When a (103)-oriented surface of tetragonal strontium niobium oxide Sr3Nb2O7 (I4/mmm) is calculated with DFT (r2SCAN), the specific surface energy is 1.11 J/m².
When a (111)-oriented surface of orthorhombic cerium ruthenium boride CeRu2B2 (Fddd) is calculated with DFT (r2SCAN), the specific surface energy is 1.75 J/m².
We ran DFT (r2SCAN) on a (012)-oriented surface of orthorhombic intermetallic VFe4 (Fmmm) and found that its specific surface energy is 2.63 J/m².
We ran DFT-PBEsol on the (118) surface of Ti4Ga2AlGe5 (I-4m2) and found that its specific surface energy is 1.59 J/m².
When the (102) surface of Mn5Al (P2/m) is calculated with DFT (r2SCAN) (remark: perhaps lowered by a distortion), the specific surface energy is 1.56 J/m².
When a (110)-oriented surface of monoclinic P4O8 (C2/c) is calculated with r²SCAN+rVV10, the specific surface energy is 0.19 J/m².
We ran DFT (r2SCAN) on a (115)-oriented surface of monoclinic intermetallic Ag8GaAl2 (P2_1/m) and found that its specific surface energy is 0.98 J/m².
We ran DFT (r2SCAN) on a (111)-oriented surface of Cu3Au-type NbIr3 and found that its specific surface energy is 2.81 J/m².